First-principles data

compound	system	theory	remark	result
the reactant complex of the gas-phase insertion SiH2Cl2 + SiH2 → SiH3SiHCl2	singlet	ωB97X-D3(BJ)	-	ΔS(298 K, 1 bar) relative to separated reactants -136.1 J/(mol K); additional inter-reactant Cl–Si bond distance 2.49 Å; bond order (Mayer) of the additional Cl···Si bonding interaction between the reactants 0.42; net Hirshfeld charge on the first reactant moiety 0.17 e
gaseous Rh(NH2)(OAc)2⁺	doublet, cation of: bis(acetato)(amido)rhodium	ωB97X-D3(BJ)	-	max. bond angle O-Rh-O 178 deg
the gas-phase dissociative electron attachment e⁻ + Sn(OH)(OiPr) → Sn(OiPr) + OH⁻	-	CCSD(T)//ωB97X-D3(BJ)	not checked against measurements	thermochemical threshold at 0 K 2.36 eV
bare Cu(111) slab	reaction [C5H9O2]* + HfCp(NMe2)3 → NMe2* + [C5H9O2]Hf(C5H5)(NMe2)2* (HfCp(NMe2)3 = (cyclopentadienyl)tris(dimethylamido)hafnium) at a full inhibitor layer of pivalic acid (bound by tBuCOOH → C5H9O2* + ½ H2; 3.4 per nm²), cell footprint 1.48 nm², gas pressure set to 10 Pa	transition-state theory on optB88-vdW//r²SCAN+rVV10	not checked against measurements; a higher saddle may lie on the way; a surface atom is drawn up, over an unknown barrier; an unconfirmed saddle; with estimated vibrations	log10 of the rate constant from the adsorbed state in s⁻¹ at 250 °C -8.3
aqueous-phase [FeF<sub>3</sub>(H<sub>2</sub>O)<sub>3</sub>]	total spin 5/2 in an octahedral environment	ωB97M-V/SMD//B3LYP-D4 with no outer waters	-	energy of the highest occupied molecular orbital -11.513 eV; ε<sub>LUMO</sub> (orbital may be diffuse) -0.619 eV; continuum solvation energy -244.0 kJ mol⁻¹; electric dipole moment 18.07 D
NiAs-type BiNi	-	RPBE	not checked against measurements	total Fermi surface area, summed over both spins 33.5 Å⁻²; average Fermi velocity 7.06 ×10⁵ m/s; electronic density of states at the Fermi energy, N(E<sub>F</sub>) 0.729 states/(eV atom)
reaction Ta((CH3)3CN)(N(CH3)2)3(g) + Si2H6(g) → TaSi2(s) + CH3C(CH2)CH3(g) + 2 CH3NCH2(g) + 2 HCN(g) + 13/2 H2(g)	-	ωB97M(2) with measured sublimation enthalpies and rev-vdW-DF2's formation energy of the solid	the same calculation in ωB97M-V missed its lab check	reaction enthalpy at 298 K 5.34 eV
3C polytype of SiC (F-43m) in which nitrogen substitutes for 1.56% of the carbon atoms (7.6×10²⁰ dopants per cm³)	neutral dopants in a periodic supercell, undoped r2SCAN lattice parameters, without SOC	HSE06 on r²SCAN geometries	not checked against measurements	electron–dopant scattering potential (rms matrix element × cell volume) for states 1.44 Å⁻¹ apart and 0.00 eV from the band edge 54 eV Å³